DFT results

Compound & Space group & Functional & DOS within ~0.2 eV of E_F [states/eV per atom] & G_Hill [GPa] & Hill-averaged Young's modulus [GPa] & Elastic constant C11 [GPa] & Elastic constant C12 [GPa] & Elastic constant C13 [GPa] \\
\hline
Cu₂Mg₂Ca & I4/mmm, tetragonal & GGA-PBEsol & 0.480 & 21.67 & 57.04 & 66.66 & 42.46 & 40.90 \\